crystal  symmetry  system  method  substitution energy E_sub [eV]
Zn3BeS4  No. 215  Ga dopant on a Zn site, 1 of 12 replaced  r2SCAN meta-GGA  2.1